First-principles data

## alpha-quartz SiO2, complex formed by a N dopant on an O site and a Cu interstitial, charge +2, spin 1, about C1 symmetry
r²SCAN on HSE06 geometries results
total spin population on the Cu atoms: 0.69 electrons
total spin population on the N atoms: 0.91 electrons
total spin population on the O atoms: 0.41 electrons
total spin population on the Si atoms: -0.01 electrons

## HfZrO4 in Pc, Cu on Hf's site, polar orthorhombic phase, Hf and Zr in alternate (001) planes, charge 0, spin 3/2, about C1 symmetry
HSE results
remark: a lower, rearranged state exists
total spin population on the Cu atoms: 1.03 electrons
total spin population on the Hf atoms: -0.01 electrons
total spin population on the O atoms: 2.00 electrons
total spin population on the Zr atoms: -0.02 electrons

## wurtzite ZnO, complex formed by a Cu dopant on a Zn site and a H interstitial, charge +1, spin 1/2, about Cs symmetry
PBEsol on HSE06 geometries results
total spin population on the Cu atoms: 0.50 electrons
total spin population on the H atoms: -0.01 electrons
total spin population on the O atoms: 0.45 electrons
total spin population on the Zn atoms: 0.06 electrons

## rutile TiO2 in P42/mnm, No. 136, Cu dopant on a Ti site, charge +2, spin 5/2, about C1 symmetry
PBEsol on HSE06 geometries results
remark: a lower, rearranged state exists; not a gapped ground state in this method
total spin population on the Cu atoms: 0.95 electrons
total spin population on the O atoms: 4.18 electrons
total spin population on the Ti atoms: -0.13 electrons

## sinoite (Si2N2O), Cu dopant on a Si site, charge -2, spin 1/2, about C1 symmetry
r²SCAN on HSE06 geometries results
total spin population on the Cu atoms: 0.67 electrons
total spin population on the N atoms: 0.23 electrons
total spin population on the O atoms: 0.07 electrons
total spin population on the Si atoms: 0.02 electrons